Simulation summary

cubic BaSrZnMoO6 [F-43m], superlattice period 1 + 1 / PET-OMAD-S+D3(BJ) (machine-learned potential) / Debye characteristic temperature from elastic data: 466.6 K
CdHgZn2Se2Te2 [Pc], 2 + 2 superlattice / PET-OMat-S (machine-learned potential) / E_form: -0.5 eV/atom
monoclinic CuAgAl2Se4 [Pc], superlattice period 2 + 2 / PBE / harmonic mean of the directional hole effective masses: 0.397 m_e
tetragonal CdZnSe2 [P-4m2] / PBEsol / average volume per atom: 26 Å3/atom
trigonal Al2Ga2SbAs3 [P3m1], superlattice period 4 + 4 / GFN1-xTB (tight binding) / average volume per atom: 24 Å3/atom
TiSeTe, sheet / LDA (VWN) / theoretical band gap: 0.0 eV
MnBi2Te4, sheet, bilayer, 0° twist, Te over deeper-lying Te / PBE+D3(BJ) / electron affinity (EA): 4.1 eV
rhombohedral CoNiSi2Ge2 [R3m], superlattice period 4 + 4 / PBEsol / E_form: -0.4 eV/atom
tetragonal SrCaCo2O4 [P4/mmm], superlattice period 1 + 1 / revTPSS / net magnetic moment μ: 0.5 μ_B/atom
CuPt-ordered Ga2PAs [R3m] / PBEsol / density: 4.771 g/cm³ / average nearest-neighbor distance: 2.380 angstrom / lattice parameter a: 3.923 angstrom / unit cell dimension c: 19.22 angstrom / average distance from Ga to its 4 nearest neighbors: 2.403 angstrom
Ti4AlInN2 [P-6m2], 1 + 1 superlattice / PBEsol / theoretical band gap: 0.0 eV
CrPCl, sheet, parallel bilayer, P-on-Cl stacking / LDA / net magnetic moment μ: 0.7 μ_B/atom
AgCu3Ni2Al2 [Pmm2] / PBEsol / E_form: -0.2 eV/atom
WSSe, sheet, bilayer, one layer rotated by 180°, Se directly above W / PET-OMat-S+D3(BJ) (machine-learned potential) / interlayer binding energy Eb of the two sheets: 0.549 J/m²
In4AsPSb2 [P222], 3 + 3 superlattice / PBE / average volume per atom: 32 Å3/atom
rhombohedral BiScO3 [R3c] / HSE03 / theoretical band gap: 4.0 eV
Bi2Se3, sheet, 2L, parallel orientation, Se eclipsing Se / PBE+D3 / interlayer binding energy Eb of the two sheets: 0.198 J/m²
rhombohedral CaPbCl4 [R-3m], superlattice period 2 + 2 / PBE / theoretical band gap: 3.9 eV
tetragonal CeHfO4 [P4/nmm], superlattice period 2 + 2 / MACE-MPA-0+D3(BJ) (machine-learned potential) / E_form: -3.7 eV/atom
Sb2SeTe2, sheet, bilayer, one layer rotated by 180°, Te directly above Se / HSE06@PBE / theoretical band gap: 0.7 eV
monoclinic Th2N2BrCl [P2_1/m], superlattice period 2 + 2 / PBEsol / K0: 79 GPa
EuCd2SbAs [P-3m1], 2 + 2 superlattice / PBE / density: 6.832 g/cm³ / average nearest-neighbor distance: 2.906 angstrom / lattice parameter a: 4.648 angstrom / unit cell dimension c: 14.90 angstrom / average distance from As to its 7 nearest neighbors: 2.963 angstrom / average distance from Sb to its 7 nearest neighbors: 3.079 angstrom
Ga3SbPAs [Pm], 2 + 2 superlattice / PBE / average volume per atom: 25 Å3/atom
tetragonal CaSnF2I2 [P4mm] / LDA / harmonic mean of the directional hole effective masses: 0.811 m_e / GH: 18.55 GPa / polycrystalline Young's modulus (Hill): 46.93 GPa / elastic modulus C11: 83.16 GPa / elastic modulus C12: 23.84 GPa / elastic modulus C13: 23.88 GPa